Computed values

oxygen at the Σ13 (510)[001] symmetric tilt boundary of body-centered cubic W, solute coverage of one atom per 0.77 nm²; r²SCAN (remark: only its sign was checked against measurements; the fracture surfaces are metastable); change in Griffith work of interfacial separation per solute atom (Rice-Wang, negative if embrittling), solute at the energetically preferred site on either fracture surface: -2.13 eV; solute-induced change in work of separation, with the solute at its most stable site on either fracture surface: -0.44 J/m^2
interstitial N at the coincidence interface of C54 TiSi2(001) with N-terminated wurtzite AlN(000-1), area per solute 0.79 nm², commensurate at 4:9 surface cells, twist angle of 0.1°, in-plane strains of 2.5% and 1.9% in AlN, lattice axes labelled a < b < c; r²SCAN (remark: this method missed its lab check; an idealized interface, with no sites tried inside the AlN; on the faces it's nearly two separate defects; the fracture surfaces are metastable; may depend strongly on the coverage; the conductor would break within itself first); effect of solute on work of separation, per solute atom, Rice-Wang (positive = cohesion-enhancing, negative = embrittling), TiSi2-side fracture surface carrying the solute: -0.54 eV; change in ideal work of separation per unit area on solute segregation, solute remaining on the TiSi2 surface: -0.11 J/m^2
Ti segregated at the Σ3 (112)[1-10] symmetric tilt grain boundary in fcc Rh, solute coverage of one atom per 0.71 nm²; r²SCAN (remark: only its sign was checked against measurements); change in Griffith work of interfacial separation per solute atom (Rice-Wang, negative if embrittling), solute at the energetically preferred site on either fracture surface: -0.21 eV; solute-induced change in work of separation, with the solute at its most stable site on either fracture surface: -0.05 J/m^2
gold at the coincidence-lattice interface of copper (111) with the nitrogen-terminated (0001) face of WC-type TaN, interfacial solute density of one atom per 0.66 nm², 4:3 surface cells in coincidence at 30°, TaN side strained by -0.6% and -0.6%; RPBE (remark: the same calculation in r2SCAN missed its lab check; an idealized interface, with no sites tried inside the TaN; the fracture surfaces are metastable); effect of solute on work of separation, per solute atom, Rice-Wang (positive = cohesion-enhancing, negative = embrittling), TaN-side fracture surface carrying the solute: -0.53 eV
Ti_Si substitutional defect at the coincidence-site-lattice interface of Si-terminated CoSi2(111) and Ru(0001), Γ = 1/0.86 atoms/nm², 7:13 interface supercell, twisted by 5.2°, Ru lattice strained 2% and 2%; RPBE (remark: the same calculation in r2SCAN missed its lab check; an idealized interface, with no sites tried inside the Ru; the conductor would break within itself first); effect of solute on work of separation, per solute atom, Rice-Wang (positive = cohesion-enhancing, negative = embrittling), CoSi2-side fracture surface carrying the solute: 0.25 eV
Nb at the Cu/TiN coincidence phase boundary with (111) planes facing each other and Ti-terminated TiN, interfacial solute density of one atom per 0.66 nm², 4:3 surface cells in coincidence at 30°, TiN side strained by -2.4% and -2.4%; RPBE (remark: the same calculation in r2SCAN missed its lab check; an idealized interface, with no sites tried inside the TiN; the conductor would break within itself first); Rice-Wang strengthening energy per solute atom (positive = strengthening, negative = embrittling), solute remaining on the Cu surface: 0.59 eV
Sb segregant at the Σ3 (111)[1-10] STGB in bcc Mo, solute coverage of one atom per 0.69 nm²; GGA-PBEsol (remark: only its sign in r2SCAN was checked against measurements); change in Griffith work of interfacial separation per solute atom (Rice-Wang, negative if embrittling), solute at the energetically preferred site on either fracture surface: -2.01 eV
interstitial C at the (114)[1-10] symmetric tilt grain boundary in C11b WSi2, one solute atom per 0.82 nm²; GGA-PBEsol (remark: not checked against measurements); ΔW_sep per solute atom (Rice-Wang), as-cleaved solute site, negative for embrittlement: -1.44 eV
Ru at the coincidence interface of Mo(110) with Ta-terminated WC-type TaN(0001), one solute atom per 1.05 nm², matched at 15:14 surface cells, rotated by 0.4°, TaN strained by 1.4% and -0.7%; RPBE (remark: the same calculation in r2SCAN missed its lab check; an idealized interface, with no sites tried inside the TaN); Rice-Wang strengthening energy per solute atom (positive = strengthening, negative = embrittling), solute remaining on the Mo surface: -0.05 eV
Bi at the Mo/α-Al2O3 coincidence phase boundary, (110) plane of Mo against the Al-terminated (0001) plane of α-Al2O3, interfacial solute density of one atom per 0.77 nm², 11:4 surface cells in coincidence at 7.1°, Al2O3 side strained by 2.4% and -3.9%; RPBE (remark: the same calculation in r2SCAN missed its lab check; an idealized interface, with no sites tried inside the Al2O3; the cell's two interfaces act on each other across the thin layer); Rice-Wang strengthening energy per solute atom (positive = strengthening, negative = embrittling), solute remaining on the Mo surface: -3.04 eV
Ti occupying the Co site at the Σ9 (221)[1-10] symmetric tilt grain boundary of fluorite-type CoSi2, solute coverage of one atom per 1.27 nm²; GGA-PBEsol (remark: not checked against measurements; the fracture surfaces are metastable); change in Griffith work of interfacial separation per solute atom (Rice-Wang, negative if embrittling), solute at the energetically preferred site on either fracture surface: 0.76 eV
Sn at the Σ5 (310)[001] symmetric tilt grain boundary in fcc Ir, one solute atom per 0.94 nm²; GGA-PBEsol (remark: only its sign in r2SCAN was checked against measurements); ΔW_sep per solute atom (Rice-Wang), as-cleaved solute site, negative for embrittlement: -1.17 eV
Ta at the fcc Cu Σ7 (321)[-111] symmetric tilt GB, solute coverage of one atom per 0.96 nm²; r²SCAN (remark: only its sign was checked against measurements); ΔW_sep per solute atom (Rice-Wang), as-cleaved solute site, negative for embrittlement: 1.12 eV; change in work of separation per unit area (solute left in its as-cleaved position): 0.19 J/m^2
phosphorus substituted on an Si site at the coincidence interface of tetragonal MoSi2(110) with titanium(0001), Γ = 1/0.71 atoms/nm², 4:9 interface supercell, twisted by 0.1°, Ti lattice strained 2.8% and 2.5%; RPBE (remark: the same calculation in r2SCAN missed its lab check; an idealized interface, with no sites tried inside the Ti; a lower structure may exist; a lower, rearranged form isn't counted; the conductor would break within itself first); effect of solute on work of separation, per solute atom, Rice-Wang (positive = cohesion-enhancing, negative = embrittling), MoSi2-side fracture surface carrying the solute: 0.35 eV
antimony on Si sites in the tetragonal MoSi2(110) / Ta-terminated WC-type TaN(0001) coincidence interface, interfacial solute density of one atom per 0.71 nm², 4:9 surface cells in coincidence at 0.1°, TaN side strained by 2.8% and 2.5%; RPBE (remark: the same calculation in r2SCAN missed its lab check; an idealized interface, with no sites tried inside the TaN; the conductor would break within itself first); effect of solute on work of separation, per solute atom, Rice-Wang (positive = cohesion-enhancing, negative = embrittling), MoSi2-side fracture surface carrying the solute: -2.23 eV
Cu substituting for Ni at the Σ5 (310)[001] symmetric tilt grain boundary in fluorite NiSi2, one solute atom per 0.92 nm²; RPBE (remark: not checked against measurements; the fracture surfaces are metastable; the cut leaves faces that lie above the crystal's plain ones); change in Griffith work of interfacial separation per solute atom (Rice-Wang, negative if embrittling), solute at the energetically preferred site on either fracture surface: -0.17 eV
Si at the coincidence interface of Cu(111) with Al-terminated wurtzite AlN(0001), one solute atom per 0.72 nm², matched at 13:9 surface cells, rotated by 13.9°, AlN strained by -2.2% and -2.2%; r²SCAN (remark: this method missed its lab check; an idealized interface, with no sites tried inside the AlN; the conductor would break within itself first; includes a transfer of charge that parted faces wouldn't have); effect of solute on work of separation, per solute atom, Rice-Wang (positive = cohesion-enhancing, negative = embrittling), AlN-side fracture surface carrying the solute: 0.23 eV; change in ideal work of separation per unit area on solute segregation, solute remaining on the AlN surface: 0.05 J/m^2
Cl-for-Al substitution at the Al3Sc(111)‖w-AlN(000-1) (N-terminated) coincidence interface, interfacial solute density of one atom per 1.16 nm², 4:13 surface cells in coincidence at 13.9°, AlN side strained by 3.2% and 3.2%; GGA-PBEsol (remark: the same calculation in r2SCAN missed its lab check; an idealized interface, with no sites tried inside the AlN; the conductor would break within itself first; the fracture surfaces are metastable; includes a transfer of charge that parted faces wouldn't have); effect of solute on work of separation, per solute atom, Rice-Wang (positive = cohesion-enhancing, negative = embrittling), AlN-side fracture surface carrying the solute: -0.59 eV
Al at the coincidence interface of Ir(111) with Al-terminated α-Al2O3(0001), interfacial solute density of one atom per 0.77 nm², 3:1 surface cells in coincidence at 30°, Al2O3 side strained by -1.1% and -1.1%; GGA-PBEsol (remark: the same calculation in r2SCAN missed its lab check; an idealized interface, with no sites tried inside the Al2O3; the cell's two interfaces act on each other across the thin layer); Rice-Wang strengthening energy per solute atom (positive = strengthening, negative = embrittling), solute remaining on the Ir surface: 0.50 eV
ruthenium segregated at the Rh(111)∥TiN(001) coincidence interface, interfacial solute density of one atom per 1.00 nm², 16:11 surface cells in coincidence at 4.3°, TiN side strained by 2.4% and -0.8%; GGA-PBEsol (remark: the same calculation in r2SCAN missed its lab check; an idealized interface, with no sites tried inside the TiN); Rice-Wang strengthening energy per solute atom (positive = strengthening, negative = embrittling), solute remaining on the Rh surface: -0.08 eV
sigma-5 (210)[001] symmetric tilt grain boundary in fcc Al with O impurity, solute coverage of one atom per 0.89 nm²; RPBE (remark: only its sign in r2SCAN was checked against measurements); change in Griffith work of interfacial separation per solute atom (Rice-Wang, negative if embrittling), solute at the energetically preferred site on either fracture surface: -0.41 eV
interstitial N at the coincidence interface of C54 TiSi2(001) with N-terminated TiN(111), area per solute 1.38 nm², commensurate at 7:19 surface cells, twist angle of 4.2°, in-plane strains of -3.1% and -3.6% in TiN, lattice axes labelled a < b < c; r²SCAN (remark: this method missed its lab check; an idealized interface, with no sites tried inside the TiN; may depend strongly on the coverage; the host has moments that may be an artifact; the conductor would break within itself first; the fracture surfaces are metastable); effect of solute on work of separation, per solute atom, Rice-Wang (positive = cohesion-enhancing, negative = embrittling), TiSi2-side fracture surface carrying the solute: -0.96 eV; change in ideal work of separation per unit area on solute segregation, solute remaining on the TiSi2 surface: -0.11 J/m^2
Al replacing Ti at the Σ5 [001] tilt boundary with symmetric (210) boundary planes in NaCl-structure TiN, solute coverage of one atom per 0.80 nm²; GGA-PBEsol (remark: not checked against measurements); change in Griffith work of interfacial separation per solute atom (Rice-Wang, negative if embrittling), solute at the energetically preferred site on either fracture surface: 0.01 eV
Ti substituting for Al at the coincidence interface of Al3Sc(111) with two sheets of graphene, one solute atom per 0.87 nm², matched at 3:16 surface cells, rotated by 30°, graphene strained by 1.8% and 1.8%; RPBE+D4 (remark: the same calculation in r2SCAN missed its lab check; an idealized interface, with no sites tried inside the graphene); effect of solute on work of separation, per solute atom, Rice-Wang (positive = cohesion-enhancing, negative = embrittling), Al3Sc-side fracture surface carrying the solute: 0.02 eV